monoclinic Si5Ge2CSn2 in No. 8 by MACE-MPA-0 (machine-learned potential) -> polycrystalline longitudinal sound velocity 5.114 km s⁻¹, v_t (polycrystal) 2.728 km s⁻¹, Debye temperature from elastic constants 327.7 K
orthorhombic In2ZnSe2S2 in No. 35 by DFT-PBEsol -> polycrystalline longitudinal sound velocity 3.771 km s⁻¹, v_t (polycrystal) 2.094 km s⁻¹, Debye temperature from elastic constants 237.6 K
tetragonal Ag5CuAu2 in No. 139 by DFT-PBEsol -> polycrystalline longitudinal sound velocity 3.857 km s⁻¹, v_t (polycrystal) 1.772 km s⁻¹, Debye temperature from elastic constants 235.3 K
CrRuIrGa in F-43m by PET-OMat-S (machine-learned potential) (remark: not the ground state) -> polycrystalline longitudinal sound velocity 5.521 km s⁻¹, v_t (polycrystal) 2.971 km s⁻¹, Debye temperature from elastic constants 411.8 K
monoclinic AlIn3Sb3As in No. 6 by PET-OMAD-S (machine-learned potential) -> polycrystalline longitudinal sound velocity 3.724 km s⁻¹, v_t (polycrystal) 2.023 km s⁻¹, Debye temperature from elastic constants 212.7 K
MnFeNiGa in F-43m by PET-OMat-S (machine-learned potential) -> polycrystalline longitudinal sound velocity 5.828 km s⁻¹, v_t (polycrystal) 3.110 km s⁻¹, Debye temperature from elastic constants 453.5 K
monoclinic SnAlScZnN4 in No. 6 by DFT-PBEsol -> polycrystalline longitudinal sound velocity 6.865 km s⁻¹, v_t (polycrystal) 3.490 km s⁻¹, Debye temperature from elastic constants 497.5 K
monoclinic Al2In2BAs3P2 in No. 8 by PET-OMat-S+D3(BJ) (machine-learned potential) -> polycrystalline longitudinal sound velocity 5.283 km s⁻¹, v_t (polycrystal) 2.910 km s⁻¹, Debye temperature from elastic constants 347.8 K
cubic PtNi3Rh4Ge4 in No. 215 by DFT-PBEsol -> polycrystalline longitudinal sound velocity 5.167 km s⁻¹, v_t (polycrystal) 2.402 km s⁻¹, Debye temperature from elastic constants 329.6 K
monoclinic GaAl2WHf2 in No. 12 by DFT-PBEsol -> polycrystalline longitudinal sound velocity 5.110 km s⁻¹, v_t (polycrystal) 2.985 km s⁻¹, Debye temperature from elastic constants 383.2 K
monoclinic Au2CaSr3P2 in No. 8 by DFT-PBEsol (remark: doubtful: it relaxed to a cell whose proportions differ from the given one's by over 8%) -> polycrystalline longitudinal sound velocity 3.259 km s⁻¹, v_t (polycrystal) 1.740 km s⁻¹, Debye temperature from elastic constants 187.8 K
WO3 in Pm-3m by DFT-PBEsol -> polycrystalline longitudinal sound velocity 7.763 km s⁻¹, v_t (polycrystal) 4.323 km s⁻¹, Debye temperature from elastic constants 597.4 K [experiment: WO3 (phase not stated): Debye temperature = 380 K (1 to 55 K, calorimetric, heat capacity)]
tetragonal SnRu4La4GeSi2 in No. 107 by hybrid DFT (HSE06) -> polycrystalline longitudinal sound velocity 4.119 km s⁻¹, v_t (polycrystal) 2.352 km s⁻¹, Debye temperature from elastic constants 275.5 K
monoclinic Cr4Ta4Ti3Hf in No. 10 by DFT-PBEsol -> polycrystalline longitudinal sound velocity 4.922 km s⁻¹, v_t (polycrystal) 2.353 km s⁻¹, Debye temperature from elastic constants 317.2 K
orthorhombic Cd2RbCsSbAs in No. 44 by DFT-PBEsol -> polycrystalline longitudinal sound velocity 2.550 km s⁻¹, v_t (polycrystal) 1.465 km s⁻¹, Debye temperature from elastic constants 152.2 K
MnAsSe in P21/c by DFT-PBEsol -> polycrystalline longitudinal sound velocity 5.789 km s⁻¹, v_t (polycrystal) 3.460 km s⁻¹, Debye temperature from elastic constants 453.6 K
antifluorite Mg2C by PET-MAD-S 1.6 (machine-learned potential) -> polycrystalline longitudinal sound velocity 8.712 km s⁻¹, v_t (polycrystal) 5.436 km s⁻¹, Debye temperature from elastic constants 750.5 K
cubic Sr4Te3S in No. 221 by PBEsol+D3(BJ) -> polycrystalline longitudinal sound velocity 3.975 km s⁻¹, v_t (polycrystal) 2.303 km s⁻¹, Debye temperature from elastic constants 238.4 K
monoclinic Ni6PdFe2 in No. 12 by DFT-PBEsol -> polycrystalline longitudinal sound velocity 6.038 km s⁻¹, v_t (polycrystal) 3.172 km s⁻¹, Debye temperature from elastic constants 473.4 K
Ta3Si5Ge in C2 by DFT-PBEsol -> polycrystalline longitudinal sound velocity 6.327 km s⁻¹, v_t (polycrystal) 3.875 km s⁻¹, Debye temperature from elastic constants 521.7 K
RbBaHgBi in F-43m by MACE-MPA-0+D3(BJ) (machine-learned potential) -> polycrystalline longitudinal sound velocity 2.510 km s⁻¹, v_t (polycrystal) 1.389 km s⁻¹, Debye temperature from elastic constants 137.4 K
vacancy-ordered double perovskite TiRb2Br6 by DFT-PBEsol -> polycrystalline longitudinal sound velocity 2.341 km s⁻¹, v_t (polycrystal) 1.285 km s⁻¹, Debye temperature from elastic constants 135.4 K
cubic AlCuFeTi in No. 216 by PET-OMat-S (machine-learned potential) -> polycrystalline longitudinal sound velocity 5.779 km s⁻¹, v_t (polycrystal) 2.993 km s⁻¹, Debye temperature from elastic constants 423.3 K
cubic antiperovskite SnBa3O by AM05 -> polycrystalline longitudinal sound velocity 3.686 km s⁻¹, v_t (polycrystal) 2.207 km s⁻¹, Debye temperature from elastic constants 229.0 K